amorphous ZrF4, reaction Zr(OCH3)4* → Zr vacancy + Zr(OCH3)4(g) at a top Zr atom (originally bonded to 6 F), 1.39 nm² cell; r²SCAN+rVV10 (remark: not checked against measurements; a state may be metastable; one site of one small amorphous model); energy to desorb the etch product: 3.67 eV
adsorption system BHOC(CH3)(CHC(CH3)(O)) on iridium (100); RPBE//rev-vdW-DF2 (remark: the same calculation in rev-vdW-DF2 missed its lab check); formation energy w.r.t. BH3(g) + H2O(g) + CH4(g) + H2(g): 4.28 eV
CH3CHCHC(CH3)O* → CH3CCHC(CH3)O* + H* step on a θ-CuAl2(101) slab with mixed Al/Cu termination; r²SCAN+rVV10//rev-vdW-DF2 (remark: not checked against measurements; the surface itself rearranges); energy change of the surface reaction, each species adsorbed on its own: 0.31 eV
amorphous In-Ga-Zn-O (In:Ga:Zn = 2:3:1), O atom (bonded to 1 In, 1 Ga and 1 Zn; 2.83 Å from the defect) at interstitial H (charge -1; as H on metal; nearest metals Ga at 1.7 Å, Zn at 1.7 Å, Ga at 2.5 Å, In at 3.5 Å and In at 3.6 Å); r2SCAN meta-GGA (remark: such values missed their lab check; a learned potential made the glass; usually not the lowest form at this charge; includes a lasting rearrangement of the glass); oxygen-17 quadrupolar coupling C_Q: -5.89 MHz; asymmetry parameter of the nuclear quadrupole interaction: 0.82
short-circuited Fe/KNbO3/Fe heterostructure (tetragonal P4mm film, all layers (001)-oriented), 17 cation planes thick, ending in NbO2, bcc Fe strained to fit the film, abrupt single-domain model, at the interface that the polarization points toward; r²SCAN+rVV10 (remark: not checked against measurements); number of contacts per unit area between film O and electrode Fe atoms: 12.7 per nm²; minimum d(O–Fe) across the interface (film O, electrode Fe): 1.95 Å; ⟨d⟩ of O(film)–Fe(electrode) contacts: 1.95 Å; number of contacts per unit area between film Nb and electrode Fe atoms: 31.7 per nm²; minimum d(Nb–Fe) across the interface (film Nb, electrode Fe): 2.75 Å; ⟨d⟩ of Nb(film)–Fe(electrode) contacts: 2.86 Å
Si3H8* ⟶ SiH3SiH2* + SiH3* on Ni/Si-terminated NiSi(111) with a CO areal density of 8.6 per nm², 1.16 nm² cell; r²SCAN+rVV10//rev-vdW-DF2 (remark: the same calculation in rev-vdW-DF2 missed its lab check on clean surfaces' barriers; the barrier may be too high, as the path starts above the reactants' lowest state; the surface itself rearranges; the layer rearranges into a higher form than its reference, and a lower one may exist); transition-state energy relative to the gas-phase reactant: 3.12 eV; change in apparent activation energy relative to the clean surface, both measured from the gas phase: 3.37 eV
amorphous InGaZnO4 surface carrying 6.9 × 10¹⁴ OH/cm², band of the scissor of SiH2 bonded to two O (mixed with the Si-O stretch of O bonded to Ga and Si; one mode per cell) at the reacting site after the step O-SiH3* + H2O → O-SiH2(OH)* + H2 (earlier: SiH3(NiPr2) binds at O-H and loses NiPr2 as HNiPr2), 1.2 nm² cell; r²SCAN+rVV10 (remark: such values missed their lab check in r2SCAN+rVV10; one small patch, and a learned potential made the glass; the product may have lower forms); harmonic vibrational wavenumber ν̃: 1021 cm⁻¹; ν̃_harm with H replaced by ²H: 736 cm⁻¹
Pt(CH2CHCH2)2 adsorbed on Si-terminated PtSi(011) (b < a < c) precovered with 15.8 Si nm⁻², 1.58 nm² cell; rev-vdW-DF2 (remark: this method missed its lab check on clean surfaces; the surface itself rearranges; the search may have missed a lower arrangement of the layer); surface binding energy of the adsorbate, Eb (negative if bound): -2.95 eV